Computed values

- monoclinic HfO2 (P21/c), Sc on Hf's site next to W on Hf's site, charge +2, spin 1/2, about C1 symmetry, nucleus: O with 1 W at 1.98 Å, 1 Hf at 2.10 Å and 1 Sc at 2.10 Å, 2.75 Å from the atom with the most spin: HSE06 oxygen-17 hyperfine interaction tensor eigenvalue closest to zero -1.69 MHz, ¹⁷O principal hyperfine coupling constant (middle by magnitude) -1.76 MHz, principal component of A(¹⁷O) with the largest absolute value -14.9 MHz, core-polarization contribution to the ¹⁷O isotropic hyperfine coupling constant 3.53 MHz
- sapphire (Al2O3), substitutional S on the O site (S_O), charge +1, spin 1/2, about C2 symmetry, nucleus: O with 4 Al at 1.83 to 1.98 Å, 2.91 Å from the atom with the most spin, mean of 2 alike: HSE06 (remark: this charge is never the stable one) oxygen-17 hyperfine interaction tensor eigenvalue closest to zero -0.12 MHz, ¹⁷O principal hyperfine coupling constant (middle by magnitude) -0.15 MHz, principal component of A(¹⁷O) with the largest absolute value -6.79 MHz, core-polarization contribution to the ¹⁷O isotropic hyperfine coupling constant 1.61 MHz
- monoclinic ZrO2 (P21/c, #14), substitutional F on the O site next to substitutional Si on the Zr site (F_O–Si_Zr), charge 0, spin 1/2, on the O site with 4 Zr at a mean 2.21 Å, about C1 symmetry, nucleus: O with 1 Si at 1.68 Å and 2 Zr at 2.15 Å, 1.68 Å from the atom with the most spin: HSE06 (remark: this charge is never the stable one) oxygen-17 hyperfine interaction tensor eigenvalue closest to zero -20.0 MHz, ¹⁷O principal hyperfine coupling constant (middle by magnitude) -20.6 MHz, principal component of A(¹⁷O) with the largest absolute value -44.2 MHz, core-polarization contribution to the ¹⁷O isotropic hyperfine coupling constant 5.81 MHz
- zircon (ZrSiO4), substitutional N on the O site next to substitutional P on the Si site (N_O–P_Si), charge -1, spin 1/2, about C1 symmetry, nucleus: O with 1 Si at 1.61 Å and 2 Zr at 2.19 to 2.20 Å, 2.2 Å from the atom with the most spin: HSE06 (remark: this charge is never the stable one) oxygen-17 hyperfine interaction tensor eigenvalue closest to zero 3.18 MHz, ¹⁷O principal hyperfine coupling constant (middle by magnitude) 8.01 MHz, principal component of A(¹⁷O) with the largest absolute value 8.45 MHz, core-polarization contribution to the ¹⁷O isotropic hyperfine coupling constant 0.46 MHz
- rutile (TiO2), substitutional Co on the Ti site (Co_Ti), charge -2, spin 3/2, about D2h symmetry, nucleus: O with 2 Ti at 1.87 to 1.88 Å and 1 Co at 2.05 Å, 2.05 Å from the atom with the most spin, mean of 2 alike: HSE06 oxygen-17 hyperfine interaction tensor eigenvalue closest to zero -11.3 MHz, ¹⁷O principal hyperfine coupling constant (middle by magnitude) -12.6 MHz, principal component of A(¹⁷O) with the largest absolute value -15.8 MHz, core-polarization contribution to the ¹⁷O isotropic hyperfine coupling constant 0.59 MHz
- rutile GeO2 (P42/mnm, #136), substitutional Ga on the Ge site next to substitutional Si on the Ge site (Ga_Ge–Si_Ge), charge 0, spin 1/2, about Cs symmetry, nucleus: O with 1 Si at 1.83 Å and 2 Ge at 1.92 Å, 2.51 Å from the atom with the most spin, mean of 2 alike: HSE06 oxygen-17 hyperfine interaction tensor eigenvalue closest to zero 0.81 MHz, ¹⁷O principal hyperfine coupling constant (middle by magnitude) 1.02 MHz, principal component of A(¹⁷O) with the largest absolute value -30.8 MHz, core-polarization contribution to the ¹⁷O isotropic hyperfine coupling constant 8.66 MHz
- MgO (Fm-3m, #225), substitutional Fe on the Mg site (Fe_Mg), charge 0, spin 2, about C2h symmetry, nucleus: O with 5 Mg at 2.06 to 2.10 Å and 1 Fe at 2.15 Å, 2.15 Å from the atom with the most spin, mean of 4 alike: HSE06 oxygen-17 hyperfine interaction tensor eigenvalue closest to zero -7.01 MHz, ¹⁷O principal hyperfine coupling constant (middle by magnitude) -8.53 MHz, principal component of A(¹⁷O) with the largest absolute value -13.4 MHz, core-polarization contribution to the ¹⁷O isotropic hyperfine coupling constant 1.35 MHz
- β-Ga2O3, substitutional Be on the Ga site next to substitutional Ca on the Ga site (Be_Ga–Ca_Ga), charge -1, spin 1/2, on the Ga site with 4 O at a mean 1.84 Å and the Ga site with 6 O at a mean 2.00 Å, about C1 symmetry, nucleus: O with 1 Be at 1.73 Å, 1 Ga at 2.06 Å and 1 Ca at 2.33 Å, with the most spin: HSE06 oxygen-17 hyperfine interaction tensor eigenvalue closest to zero 77.5 MHz, ¹⁷O principal hyperfine coupling constant (middle by magnitude) 80.2 MHz, principal component of A(¹⁷O) with the largest absolute value -301 MHz, core-polarization contribution to the ¹⁷O isotropic hyperfine coupling constant 107 MHz